{"formula": "fluorinated (-111) face of monoclinic-phase HfO2 carrying 18.3 fluorine atoms per square nanometer", "case": "surface Hf atom (bonded to 5 F and 3 O, and to N of the adsorbate; 1.6 Å below the adsorbate-free surface's top heavy atom) beside intact adsorbed N2H4, coverage = 0.76/nm2", "xc": "r2SCAN+rVV10", "remark": "the surface is metastable, as it has a lower form; a bond of the surface opens", "minimum Hf–F bond length [Å]": 1.91, "largest bonded Hf–F distance [Å]": 2.46, "minimum Hf–O bond length [Å]": 2.04, "largest bonded Hf–O distance [Å]": 2.32, "Hf–N bond length to the adsorbate [Å]": 2.57}